{"compound": "NbWTi₂O₈", "space_group": "#6", "system": "neutral O vacancy (site 4 of 8), 24-atom supercell, referenced to the pure elements", "method": "DFT-LDA", "formation enthalpy [eV]": 6.03}
{"compound": "Ga₆N₅P", "space_group": "#156", "system": "neutral Ga vacancy (site 6 of 6), 36 atoms per supercell", "method": "r²SCAN", "electronic density of states near the Fermi level (within about 0.4 eV) [states/eV per atom]": 0.196}
{"compound": "HfSSe", "space_group": "P3m1", "system": "neutral Hf vacancy, under +1.5% of biaxial strain in the (0001) plane, 27-atom cell, from the pure elements", "method": "r2SCAN+D3(BJ)+SOC", "remark": "doubtful: it includes the strain energy of another functional's geometry", "formation enthalpy [eV]": 7.96}
{"compound": "ordered In₀.₅Ga₀.₅S", "space_group": "#160", "system": "nanosheet, 1 ML", "method": "HSE06@PBE", "calculated E_g (direct) [eV]": 2.847}
{"compound": "ordered Ga₁.₅Al₀.₅BP₃", "space_group": "#8", "system": "neutral Ga vacancy (site 1 of 2), 36 atoms per supercell", "method": "GGA-PBEsol", "calculated widest gap in the density of states around E_F [eV]": 0.525, "calculated gap between the highest occupied and lowest unoccupied levels [eV]": 0.000}
{"compound": "Zr2N", "space_group": "P42/mnm", "system": "(100) surface, 10.7 Å film", "method": "GGA-PBEsol", "γ_surf [J/m²]": 2.61}
{"compound": "ordered Sn₀.₅Ge₀.₅Al₀.₅In₀.₅O₃", "space_group": "#146", "method": "SevenNet-0 (machine-learned potential)", "Θ_D (elastic) [K]": 388.8}
{"compound": "ZnSe2O5", "space_group": "Pbcn", "system": "N substituting for O (site 1 of 3), 1 in 20", "method": "HSEsol", "calculated widest gap in the density of states around E_F [eV]": 2.806, "calculated gap between the highest occupied and lowest unoccupied levels [eV]": 1.205, "total spin magnetic moment of the cell [μ_B]": 1, "maximum local spin moment [μ_B]": 0.469}
{"compound": "rutile-type tungsten dioxide", "system": "(100) surface plane, 12.5-Å-thick slab", "method": "GGA-PBE", "work function Φ [eV]": 5.89, "expt.": "WO2 (P21/c): work function = 4.95 eV"}
{"compound": "rock salt lead sulfide", "system": "(001) surface plane, 9.0-Å-thick slab", "method": "r²SCAN", "electron affinity [eV]": 3.39, "expt.": "PbS (Fm-3m): electron affinity = 4.6 eV (300 K)"}
{"compound": "LuYO₃", "space_group": "#10", "method": "GGA-PBEsol", "average volume per atom [A^3/atom]": 12.9}
{"compound": "ordered Sn₀.₅Ge₀.₅S", "space_group": "#8", "system": "(010) surface plane, 3.9-Å-thick slab", "method": "DFT-LDA", "ionisation energy [eV]": 4.98}